Q: What does HSE12s+SOC give for orthorhombic TaWZr2C4 (tantalum tungsten zirconium carbide) [#25]?
A: The computed bandgap energy is 0.00 eV.

Task: estimate the B3PW91 result for trigonal RbMgInBr6 (rubidium magnesium indium bromide) [#149] (lattice fixed to that of RbCdInBr6).
Answer: computed bandgap energy 4.24 eV

Q: What does GW (G0W0@r²SCAN) give for AuCN [P6mm]?
A: The computed bandgap energy is 1.93 eV.

Task: estimate the r2SCAN result for hexagonal intermetallic CaAg5 [#191].
Answer: computed bandgap energy 0.00 eV

Q: What does TASK give for monoclinic In3PS3 [#8] (lattice fixed to that of In3AsS3)?
A: The computed bandgap energy is 1.62 eV.

Task: estimate the EV93 result for orthorhombic strontium tin oxide [#74] (+0.75% [010]/[100] shear strain).
Answer: computed bandgap energy 2.26 eV
In the lab, unstrained SrSnO3 (perovskite, Pnma) shows an optical gap of 4.06 eV.

Q: What does HSE06 give for Sc3IrGa2Al3 [P-62m]?
A: The computed bandgap energy is 0.00 eV.

Q: What does rev-vdW-DF2 give for orthorhombic ordered Cd0.6Zn0.4Se0.4Te0.6 [#44] (under biaxial strain of -1% in the (010) plane)?
A: The computed bandgap energy is 0.40 eV.

Task: estimate the DD-RSH-CAM result for orthorhombic Al4CSO3 [#36].
Answer: computed bandgap energy 6.29 eV

Q: What does LDA (VWN) give for Ag5Al3 [Cmmm]?
A: The computed bandgap energy is 0.00 eV.

Task: estimate the HSE06 result for SnGe [F-43m] (+3% biaxial strain in the (001) plane) (remark: doubtful).
Answer: computed bandgap energy 0.38 eV

Task: estimate the GW (G0W0@PBEsol) result for SnGe2Te3 [Cm].
Answer: computed bandgap energy 0.35 eV